{"compound": "free-standing (101)-cut membrane of rutile-structured SnO2 (P42/mnm) comprising 6 cationic layers", "system": "1 × (O → NH) per face per cell, cell area 27 Å²", "method": "one-shot HSE06 on r²SCAN+rVV10 orbitals and geometries", "remark": "not checked against measurements; sensitive to the arrangement of H", "ionisation potential shift relative to the clean slab (measured from the bulk valence band maximum, averaged over the two faces) [eV]": -0.98}